First-principles data

GdGa0.25Sc0.75O3 (#62), randomly substituted solid solution
functional: r2SCAN meta-GGA
E_mix: 5.6 meV/atom
Ω (regular solution model): 0.148 eV per shared site
total spin moment per atom: 0.00 μ_B/atom
crystallographic density Dx: 6.99 g/cm^3
relative volume deviation from Vegard's law: 0.1 %